DFT results

an optimally tuned hybrid (PBE-based, with a spin-orbit correction) gives ordered In0.5Al0.5O (I-42d) a calculated excess of the least direct gap over the band gap, by the optimally tuned hybrid of 0.37 eV.